First-principles data

r²SCAN+rVV10 run on NaCl-type InSe finished: average volume per atom = 25 Å3/atom
DFT (r2SCAN) run on rhombohedral CaSnP2Se6 (R3) finished: average volume per atom = 29 Å3/atom
DFT (r2SCAN) run on orthorhombic Ni3Si7P10 (Pmm2) finished: average volume per atom = 17 Å3/atom
DFT (PBEsol) run on tetragonal SrIn5Sn2 (I4/mmm) finished: average volume per atom = 27 Å3/atom
DFT (PBE) run on Lu2BC2 (I4/mmm) finished: average volume per atom = 13 Å3/atom
r²SCAN+rVV10 run on monoclinic Rb3Li2Zn2Te7 (C2/m) finished: average volume per atom = 32 Å3/atom
r²SCAN+rVV10 run on trigonal (H3O)2SnCl6 (P321) finished: average volume per atom = 16 Å3/atom
r²SCAN+rVV10 run on 2H-LiNbSe2 finished: average volume per atom = 18 Å3/atom